Calculated properties

Pentanenitrile adsorbed on amorphous SiO$_2$ surface bearing 4.1 OH groups per nm² (1.45 nm² cell) was studied in optB88-vdW//r²SCAN+rVV10 (remark: not checked against measurements; one patch of a glass that a learned potential made; the slab has a lower form), where its energy of molecular adsorption, with negative values meaning bound equals -1.45 eV.
HfCl4 adsorbed on a full inhibitor layer of butylamine (bound by BuNH2 → C4H10N* + ½ H2; 6.1 per nm²), less one molecule per cell, on pristine W(110) (1.48 nm² cell) was studied in optB88-vdW//r²SCAN+rVV10 (remark: not checked against measurements), where its energy of molecular adsorption, with negative values meaning bound equals -0.56 eV.
HfCl4 adsorbed on a full inhibitor layer of 1,3-dimethylimidazol-2-ylidene (bound by IMe → C5H7N2* + ½ H2; 3.8 per nm²) on pristine Ru(0001) (1.57 nm² cell) was studied in r²SCAN+rVV10 (remark: not checked against measurements), where its energy of molecular adsorption, with negative values meaning bound equals -0.51 eV.